Simulation summary

NaSbSe$_2$ (C2/c, No. 15) | DFT-r2SCAN | volume 27.4 Å3/atom